Computed values

According to WC, LuGa3SiGe3O14 (C2/m) (remark: doubtful: it includes the strain energy of another functional's geometry) has an energy of mixing ΔE_mix (reference states: Lu4SiGe3O14 and Ga4SiGe3O14, both in space group R-3m) of 0.972 meV atom⁻¹.